Simulation summary

When Y2Co2In (P4/mbm) is calculated with PBEsol, the atomic volume is 19 Å3/atom. We ran r2SCAN on InAl₇As₇P (#8) (2 GPa) and found that its unit cell dimension a is 13.27 angstrom, its b is 3.996 angstrom, its c is 13.85 angstrom, its D_calc is 3.946 g cm⁻³, its ⟨dNN⟩ is 2.425 angstrom and its shortest bond length from Al to its first coordination sphere is 2.366 angstrom. When AgSbO₂ (#166) is calculated with HSE06, the lowest ω_opt(Γ) (< 0 if imaginary) is -114.2 cm^-1. We ran rVV10 on C₆H₄Br₂O₂S (#7) and found that its GH is 6.49 GPa, its Hill Young's modulus EH is 16.88 GPa and its Voigt-Reuss-Hill Poisson ratio ν_VRH is 0.301. When C₁₄H₆Mn₂O₆ (#2) (3 GPa) is calculated with LDA+U (remark: doubtful), the me* is 5.54 m₀. When theta-TaN (#187) is calculated with r²SCAN+SOC, the density of states within about 0.2 eV of the Fermi energy is 0.026 states/eV per atom. When Ba2BiTaO6 (C2/m) (+0.75% uniaxial strain along [001]) is calculated with PBEsol, the strong-absorption onset (α = 10 μm⁻¹) is 3.196 eV, the reflectance (589 nm) is 19.99 %, the index of refraction at 589 nm is 2.617, the extinction coefficient k at 589 nm is 0.000, the index of refraction at 193 nm is 1.783 and the extinction coefficient k at 193 nm is 1.339. We ran MVS on 4H-Ge (P63/mmc) (+4.5% shear strain between [11-20] and [1-100]) and found that its median optical transition energy is 4.197 eV. We ran r²SCAN+rVV10 on C₁₄H₈Se₂ (#14) ((100) in-plane biaxial strain of +2%) and found that its calculated direct band gap is 2.582 eV. When C₁₆H₁₀ZnN₄O₂ (#2) (3 GPa) is calculated with r²SCAN+D3(BJ), the unit cell dimension a is 3.470 angstrom, the b is 8.291 angstrom, the c is 10.23 angstrom, the D_calc is 2.079 g cm⁻³, the ⟨dNN⟩ is 1.196 angstrom and the shortest bond length from C to its first coordination sphere is 1.078 angstrom. We ran PBEsol on Pb₅Hf₃Ti₂O₁₅ (#160) (5 GPa) and found that its atomic volume is 13 Å3/atom. We ran HSE06 on TlCdCrBr₆ (#149) and found that its calculated bandgap is 2.5 eV.